Simulation summary

Crystal; System; Method; Remark; Log10 of the reverse rate constant in s⁻¹ (250 °C)
a-HfO2 with a surface OH coverage of 6.7 per nm²; "reaction Hf(NEtMe)4 → HfC12H32N4(H)* (in which the surface's O-H bond parts, with what it took from the surface in brackets; Hf(NEtMe)4 = tetrakis(ethylmethylamido)hafnium) at a full inhibitor layer of acetic acid (bound by AcOH + OH* → C2H3O2* + H2O; 6.7 per nm²), less one molecule per cell,, at a gas pressure of 10 Pa, in a 1.19 nm² simulation cell"; transition-state theory on HSE06-D3(BJ)//r²SCAN+rVV10; "not checked against measurements; one patch of a glass that a learned potential made; with estimated vibrations"; -2.2